Simulation summary

r2SCAN+rVV10 shifted to the HSE06 gap gives Cs₃Cd₂Br₃Cl₄ (#71) a long-wavelength refractive index of 1.79, an ε_inf of 3.19, an optical constant n at 589 nm of 1.83, a birefringence in the long-wavelength limit of 0.032, a birefringence at a wavelength of 589 nm of 0.040 and an Abbe number V_d of 25.